We ran optB86b-vdW on r²SCAN geometries on vanadium at an interstitial site in NiSi [Pnma, no. 62] (remark: not checked against measurements; it pushes an atom of Ni off its site) and found that its solution energy (against bulk V) is 1.74 eV.